- Zn₂V₃O₈ (#166): r2SCAN+U mean Bader basin volume (Zn) 10.5 Å³, mean Bader basin volume (V) 6.9 Å³, mean Bader basin volume (O) 12.4 Å³